Computed values

the reaction CH3OH* → CH2OH* + H* on Mo(321) precovered with 9.0 CO per nm², 1.11 nm² cell / optB88-vdW//rev-vdW-DF2 (remark: the same calculation in rev-vdW-DF2 missed its lab check on clean surfaces' barriers; the layer rearranges into a higher form than its reference, and a lower one may exist; the layer has a lower arrangement that the search missed; the search may have missed a lower arrangement of the layer) / reverse activation barrier from the separately adsorbed products: 1.08 eV
HCOOH* → HCO* + OH* step on acac-precovered Ru(0001) (2.5 acac nm⁻²), 1.59 nm² cell, acac: acetylacetonate / r2SCAN+rVV10//rev-vdW-DF2 (remark: the same calculation in rev-vdW-DF2 missed its lab check on clean surfaces' barriers; an adsorbed state may be short-lived) / reverse activation barrier from the separately adsorbed products: 1.12 eV